Computed values

Crystal & Symmetry & System & Functional & Electronic density of states near the Fermi level (within about 0.4 eV) [states/eV per atom] & E_strained − E_unstrained [meV per atom] & Uniaxial stress σ (positive in tension) [GPa] \\
\hline
Pd₉CuSn₂ & P4/mmm & +2% uniaxial strain along [110] & r2SCAN & 0.731 & 1.552 & 1.753 \\